- bare Pt(111), ordered monolayer of the carboxylic acid C12H24O3 (R-COOH → RCOO* + ½ H2, R = 11-hydroxyundecyl), 4.28 molecules per nm², 2 per cell: BEEF-vdW on rev-vdW-DF2 geometries (remark: this kind of calculation missed its lab check; such changes were mostly too negative) Φ_coated − Φ_uncoated -2.27 eV
- diffusion of the interstitial N along the coincidence interface of RuAl(110) with Si-terminated 3C-SiC(111), matched at 13:20 surface cells, rotated by 16.1°, SiC strained by 0.8% and -1.3%: RPBE (remark: the same calculation in r2SCAN missed its lab check; an idealized interface) E_segr vs the same defect in bulk RuAl (<0 = bound) -1.28 eV